First-principles data

Task: estimate the DFT-r2SCAN result for Nb12Zn3Sn in Pmmm, No. 47.
Answer: partial DOS of Nb 4d states at EF per eV and Nb atom 1.21, partial DOS of Zn 3d states at EF per eV and Zn atom 0.038, partial DOS of Sn 5s states at EF per eV and Sn atom 0.029 and partial DOS of Sn 5p states at EF per eV and Sn atom 0.33

Q: What does DFT-r2SCAN give for MgWRu2 in Fm-3m, No. 225?
A: The partial DOS of W 5d states at EF per eV and W atom is 0.14 and the partial DOS of Ru 4d states at EF per eV and Ru atom is 0.080.

Task: estimate the DFT-r2SCAN result for Ca3CuAl3Si2 in P-62m.
Answer: partial DOS of Ca 3d states at EF per eV and Ca atom 0.14, partial DOS of Cu 3d states at EF per eV and Cu atom 0.11, partial DOS of Al 3p states at EF per eV and Al atom 0.19 and partial DOS of Si 3p states at EF per eV and Si atom 0.19

Q: What does DFT-r2SCAN give for Gd2Co2Al in Immm, No. 71?
A: The partial DOS of Gd 5d states at EF per eV and Gd atom is 0.59, the partial DOS of Gd 4f states at EF per eV and Gd atom is 0.030, the partial DOS of Co 3d states at EF per eV and Co atom is 0.74 and the partial DOS of Al 3p states at EF per eV and Al atom is 0.59.

Q: What does DFT-r2SCAN give for NbPt6Cu in P4/mmm, No. 123?
A: The partial DOS of Nb 4d states at EF per eV and Nb atom is 0.52, the partial DOS of Pt 5d states at EF per eV and Pt atom is 0.83 and the partial DOS of Cu 3d states at EF per eV and Cu atom is 0.42.

Q: What does DFT-r2SCAN give for Ce2CuMnS5 in Cmc21?
A: The partial DOS of Ce 5d states at EF per eV and Ce atom is 0.13, the partial DOS of Ce 4f states at EF per eV and Ce atom is 2.59, the partial DOS of Cu 3d states at EF per eV and Cu atom is 0.58, the partial DOS of Mn 3d states at EF per eV and Mn atom is 0.40 and the partial DOS of S 3p states at EF per eV and S atom is 0.32.

Task: estimate the DFT-r2SCAN result for NbVNi in Amm2, No. 38.
Answer: partial DOS of Nb 4d states at EF per eV and Nb atom 0.94, partial DOS of V 3d states at EF per eV and V atom 0.89 and partial DOS of Ni 3d states at EF per eV and Ni atom 0.64

Task: estimate the r2SCAN+U result for K8Li3Cr4O16 in P1, No. 1.
Answer: partial DOS of Cr 3d states at EF per eV and Cr atom 1.09 and partial DOS of O 2p states at EF per eV and O atom 0.25

Task: estimate the DFT-r2SCAN result for VPd8Cu2 in C2/m, No. 12.
Answer: partial DOS of V 3d states at EF per eV and V atom 1.95, partial DOS of Pd 4d states at EF per eV and Pd atom 0.68 and partial DOS of Cu 3d states at EF per eV and Cu atom 0.23

Q: What does DFT-r2SCAN give for Sc5RuGa2 in Pbam, No. 55?
A: The partial DOS of Sc 3d states at EF per eV and Sc atom is 0.64, the partial DOS of Ru 4d states at EF per eV and Ru atom is 0.24, the partial DOS of Ga 4s states at EF per eV and Ga atom is 0.014 and the partial DOS of Ga 4p states at EF per eV and Ga atom is 0.48.

Q: What does DFT-r2SCAN give for Y6RuIn2 in Pmm2, No. 25?
A: The partial DOS of Y 4d states at EF per eV and Y atom is 1.01, the partial DOS of Ru 4d states at EF per eV and Ru atom is 0.53, the partial DOS of In 5s states at EF per eV and In atom is 0.032 and the partial DOS of In 5p states at EF per eV and In atom is 0.60.

Task: estimate the DFT-r2SCAN result for W2Co3Ir3 in Pm.
Answer: partial DOS of W 5d states at EF per eV and W atom 0.32, partial DOS of Co 3d states at EF per eV and Co atom 0.54 and partial DOS of Ir 5d states at EF per eV and Ir atom 0.40

Q: What does DFT-r2SCAN give for PbMgOsO6 in P312, No. 149?
A: The partial DOS of Pb 6s states at EF per eV and Pb atom is 0.033, the partial DOS of Pb 6p states at EF per eV and Pb atom is 0.052, the partial DOS of Os 5d states at EF per eV and Os atom is 0.23 and the partial DOS of O 2p states at EF per eV and O atom is 0.042.

Task: estimate the r2SCAN+rVV10 result for PdRh3Te8 in C2/m, No. 12.
Answer: partial DOS of Pd 4d states at EF per eV and Pd atom 0.12, partial DOS of Rh 4d states at EF per eV and Rh atom 0.30, partial DOS of Te 5s states at EF per eV and Te atom 0.014 and partial DOS of Te 5p states at EF per eV and Te atom 0.48

Task: estimate the DFT-r2SCAN result for Zr8Ni21 in P-1.
Answer: partial DOS of Zr 4d states at EF per eV and Zr atom 0.67 and partial DOS of Ni 3d states at EF per eV and Ni atom 0.52

Q: What does r2SCAN+rVV10 give for In2Bi3 in P1, No. 1?
A: The partial DOS of In 5s states at EF per eV and In atom is 0.092, the partial DOS of In 5p states at EF per eV and In atom is 0.27, the partial DOS of Bi 6s states at EF per eV and Bi atom is 0.032 and the partial DOS of Bi 6p states at EF per eV and Bi atom is 0.51.

Q: What does DFT-r2SCAN give for AgZnGa3 in Cmcm?
A: The partial DOS of Ag 4d states at EF per eV and Ag atom is 0.056, the partial DOS of Zn 3d states at EF per eV and Zn atom is 0.011, the partial DOS of Ga 4s states at EF per eV and Ga atom is 0.10 and the partial DOS of Ga 4p states at EF per eV and Ga atom is 0.23.

Q: What does DFT-r2SCAN give for Ba2MgGa4Sn3 in P-4m2?
A: The partial DOS of Ba 5d states at EF per eV and Ba atom is 0.30, the partial DOS of Ga 4s states at EF per eV and Ga atom is 0.097, the partial DOS of Ga 4p states at EF per eV and Ga atom is 0.33, the partial DOS of Sn 5s states at EF per eV and Sn atom is 0.073 and the partial DOS of Sn 5p states at EF per eV and Sn atom is 0.20.

Q: What does DFT-r2SCAN give for La2Pd3Zn2 in C2/m?
A: The partial DOS of La 5d states at EF per eV and La atom is 1.04, the partial DOS of La 4f states at EF per eV and La atom is 0.097, the partial DOS of Pd 4d states at EF per eV and Pd atom is 0.18 and the partial DOS of Zn 3d states at EF per eV and Zn atom is 0.010.

Task: estimate the r2SCAN+U+rVV10 result for CsSrMn2Br8 in P-3.
Answer: partial DOS of Sr 4d states at EF per eV and Sr atom 0.070, partial DOS of Mn 3d states at EF per eV and Mn atom 0.72 and partial DOS of Br 4p states at EF per eV and Br atom 0.98

Q: What does DFT-r2SCAN give for ScZr2P in Cmcm, No. 63?
A: The partial DOS of Sc 3d states at EF per eV and Sc atom is 0.52, the partial DOS of Zr 4d states at EF per eV and Zr atom is 0.67 and the partial DOS of P 3p states at EF per eV and P atom is 0.065.

Task: estimate the DFT-r2SCAN result for TiNbSi in P-62m, No. 189.
Answer: partial DOS of Ti 3d states at EF per eV and Ti atom 1.04, partial DOS of Nb 4d states at EF per eV and Nb atom 0.57 and partial DOS of Si 3p states at EF per eV and Si atom 0.076

Task: estimate the DFT-r2SCAN result for Mg6PdAg2 in P-3m1, No. 164.
Answer: partial DOS of Pd 4d states at EF per eV and Pd atom 0.12 and partial DOS of Ag 4d states at EF per eV and Ag atom 0.026

Task: estimate the DFT-r2SCAN result for Sc6MgPt5 in Immm, No. 71.
Answer: partial DOS of Sc 3d states at EF per eV and Sc atom 0.67 and partial DOS of Pt 5d states at EF per eV and Pt atom 0.24